First-principles data

Within rigid-ion Morse (force field), ZrTiO4 (100) (Pmn21) (5.8 Å thick) is found to have a surface formation energy of 0.63 J m-2.

Within PET-OMat-S (machine-learned potential), CoNiGeSi (110) (P4mm) (6.6 Å thick) is found to have a surface formation energy of 0.95 J m-2.

Pb3S2Se (10-10) (P-3m1) (7.3 Å thick) was studied in RPBE (remark: doubtful: it includes the strain energy of another functional's geometry), where its surface formation energy equals 0.24 J m-2.

Within EAM (force field), D0c Pt3Al (101) (8.9 Å thick) (remark: doubtful) is found to have a surface formation energy of 1.85 J m-2.

Within PET-OMat-S (machine-learned potential), the (100) surface of Mn2RuGe (Ama2) (4.1 Å film) is found to have a surface formation energy of 1.68 J m-2.

Pb2CGe (11-20) (R3m) (6.6 Å thick) was studied in DFT-PBEsol, where its surface formation energy equals 0.91 J m-2.

Within DFT (r2SCAN), wurtzite MgTe (11-20) (P63mc) (20.5 Å thick) (remark: doubtful: it includes the strain energy of another functional's geometry) is found to have a surface formation energy of 0.36 J m-2.

CaBe2As2 (11-20) (P-3m1) (3.9 Å thick) was studied in DFT-PBEsol, where its surface formation energy equals 0.70 J m-2.

Within PET-MAD-S 1.6 (machine-learned potential), GaSe (11-20) (P63/mmc) (5.7 Å thick) is found to have a surface formation energy of 0.38 J m-2.

Within DFT-PBE, LiMg2Ag (110) (Fm-3m) (9.4 Å thick) is found to have a surface formation energy of 0.80 J m-2.

MoPt2-type VNi2 (001) (15.0 Å thick) was studied in DFT-PBEsol, where its surface formation energy equals 3.04 J m-2.

Within DFT-PBEsol, the (001) surface of orthorhombic NiGe (Pnma) (5.7 Å film) is found to have a surface formation energy of 1.61 J m-2.